| formula | symmetry | theory | Ba 5d projected DOS at the Fermi level (states/eV per Ba atom) | In 5s projected DOS at the Fermi level (states/eV per In atom) | In 5p projected DOS at the Fermi level (states/eV per In atom) | Sn 5s projected DOS at the Fermi level (states/eV per Sn atom) | Sn 5p projected DOS at the Fermi level (states/eV per Sn atom) | Bi 6s projected DOS at the Fermi level (states/eV per Bi atom) |
|---|---|---|---|---|---|---|---|---|
| Ba2In2SnBi4 | C2/m | r2SCAN+rVV10 | 0.34 | 0.13 | 0.18 | 0.19 | 0.52 | 0.034 |